1. Mg2Si (Fm-3m), interstitial H: r²SCAN (remark: may include the filling of a band) H binding energy (one added atom) -1.13 eV
2. Y$_{6}$Ni$_{2}$Sn (No. 71), H$_\text{i}$ center: r²SCAN H binding energy (one added atom) 0.77 eV, excess volume of the cell with one added H atom over the pristine cell -1.4 Å^3, ΔM$_{tot}$ of the cell on adding one H atom -0.45 μB
3. MnBe$_{2}$P$_{2}$ (No. 164), H$_\text{i}$ center: r²SCAN H binding energy (one added atom) -1.42 eV, excess volume of the cell with one added H atom over the pristine cell 2.4 Å^3, ΔM$_{tot}$ of the cell on adding one H atom 0.06 μB
4. Co$_{2}$IrPd$_{5}$Pt$_{2}$ (No. 123), H$_\text{i}$ center: r²SCAN H binding energy (one added atom) 0.02 eV, excess volume of the cell with one added H atom over the pristine cell 3.5 Å^3, ΔM$_{tot}$ of the cell on adding one H atom -1.06 μB, decrease in total magnetic moment on adding one H atom 1.06 μB
5. Pb$_{3}$BiTe$_{4}$ (No. 221), H$_\text{i}$ center: r2SCAN+rVV10 (remark: sensitive to the k-mesh) H binding energy (one added atom) -0.82 eV
6. ScCo$_{2}$In (No. 51), H$_\text{i}$ center: r²SCAN H binding energy (one added atom) -0.01 eV, excess volume of the cell with one added H atom over the pristine cell 2.3 Å^3, ΔM$_{tot}$ of the cell on adding one H atom 0.51 μB, decrease in total magnetic moment on adding one H atom -0.51 μB
7. NbGeAs (No. 62), H$_\text{i}$ center: r²SCAN (remark: in a cell of 24 atoms) H binding energy (one added atom) -1.26 eV, excess volume of the cell with one added H atom over the pristine cell 6.4 Å^3
8. Ta6MoN7 (P-62m), interstitial H: r²SCAN H binding energy (one added atom) -0.89 eV, excess volume of the cell with one added H atom over the pristine cell 1.8 Å^3, ΔM$_{tot}$ of the cell on adding one H atom 0.00 μB
9. Ni$_{7}$Pt (No. 225), H$_\text{i}$ center: r²SCAN H binding energy (one added atom) -0.16 eV, excess volume of the cell with one added H atom over the pristine cell 2.0 Å^3
10. Sc$_{3}$Zr$_{3}$Ni$_{2}$ (No. 38), H$_\text{i}$ center: BEEF-vdW (remark: in a cell of 16 atoms) H binding energy (one added atom) 0.80 eV, excess volume of the cell with one added H atom over the pristine cell 2.9 Å^3
11. TiWC$_{2}$ (No. 123), H$_\text{i}$ center: r²SCAN H binding energy (one added atom) -1.60 eV, excess volume of the cell with one added H atom over the pristine cell 5.0 Å^3, ΔM$_{tot}$ of the cell on adding one H atom 0.00 μB
12. Sc3Mg8Al (P-3m1), interstitial H: r²SCAN H binding energy (one added atom) 0.87 eV, excess volume of the cell with one added H atom over the pristine cell 2.5 Å^3, ΔM$_{tot}$ of the cell on adding one H atom -0.49 μB
13. Fe3Al2Si4 (Cmcm), interstitial H: r²SCAN H binding energy (one added atom) -0.78 eV, excess volume of the cell with one added H atom over the pristine cell 2.2 Å^3, ΔM$_{tot}$ of the cell on adding one H atom 0.00 μB
14. SiB$_{31}$P$_{32}$ (No. 160), H$_\text{i}$ center: r2SCAN+rVV10 H binding energy (one added atom) -0.87 eV, excess volume of the cell with one added H atom over the pristine cell 3.9 Å^3, ΔM$_{tot}$ of the cell on adding one H atom 0.00 μB
15. Ca2Y7Pd6 (R3), interstitial H: r²SCAN H binding energy (one added atom) 0.98 eV, excess volume of the cell with one added H atom over the pristine cell -0.1 Å^3, ΔM$_{tot}$ of the cell on adding one H atom 0.00 μB
16. Mg$_{2}$WMoN$_{4}$ (No. 6), H$_\text{i}$ center: r²SCAN H binding energy (one added atom) -0.88 eV, excess volume of the cell with one added H atom over the pristine cell 3.8 Å^3, ΔM$_{tot}$ of the cell on adding one H atom 0.00 μB